DFT results

MACE-MPA-0 (machine-learned potential) predicts that the LaCa2SbO6 (001) surface (space group P2_1/c) (8.2 Å slab) (remark: doubtful: the cells may differ in a second way, such as a distortion that only some of them made, so their differences needn't come from the stated change) has a surface energy of 1.18 J/m2.

rev-vdW-DF2 predicts that the ScMg4Se5 (110) surface (space group I4/mmm) (10.8 Å slab) (remark: doubtful: it includes the strain energy of another functional's geometry) has a surface energy of 0.52 J/m2.

GGA-PBEsol predicts that the (001) surface of Ni5Si (space group Pmmn) (9.8 Å film) has a surface energy of 2.72 J/m2.

GGA-PBEsol predicts that a neutral Cu vacancy in CuSn2SeS3 (space group R-3m) (28-atom cell) has a density of states within about 0.4 eV of the Fermi level of 0.317 states/eV per atom.

GGA-PBEsol predicts that Ti5Co4Pd (space group P4/mmm) has a density of states within about 0.4 eV of the Fermi level of 1.137 states/eV per atom, a spin polarisation near the Fermi level of 14.42 % and a largest spin moment on one atom of 0.772 μB.

r²SCAN gives the GaScN2 (10-10) surface (space group R-3m) (5.4 Å slab) a surface energy of 1.64 J/m2.

DFT-LDA predicts that the BiO2 (001) surface (space group C2/c) (14.6 Å slab) has a work function of 6.75 eV.

HSE predicts that the PtMgLiSb (110) surface (space group F-43m) (4.6 Å slab) has a work function of 3.45 eV.

GGA-PBEsol gives the neutral rhodium vacancy in PdRhV6 (space group Pm-3) (32 atoms per supercell) a density of states within about 0.4 eV of the Fermi level of 1.222 states/eV per atom.

N12 gives arsenic replacing silicon (site 5 of 8) in Ge3Si8C (space group P3m1) (1 in every 32 substituted) (remark: doubtful: it includes the strain energy of another functional's geometry) a substitution energy of 0.04 eV.

SevenNet-0 (machine-learned potential) predicts that CdCu2O3 (space group Pmmn) has a formation energy of -0.72 eV/atom.

DFT-LDA predicts that lead replacing indium (next to 9 In) in In8Co (space group P31m) (1 in every 24 substituted) (remark: doubtful: it includes the strain energy of another functional's geometry) has a substitution energy of 0.14 eV.